DFT results

formula	space group	functional	result
La2BeCrO6	Fm-3m	r2SCAN	largest atomic moment 1.59 μB; magnetisation 0.00 T
KMgFeTe₃	#63	r2SCAN	volume 31.7 Å³/atom